[GGA-PBEsol] interstitial C at the asymmetric 35.4° grain boundary (1 -4 1)/(-11 -4 5) (Σ27) in bcc W, site ranked 11 of 77 from the most stable by a learned potential, 0.78 solute atoms per nm² (remark: not checked against measurements): impurity segregation energy from the most stable site in the tungsten bulk (negative if the impurity is bound) = -2.38 eV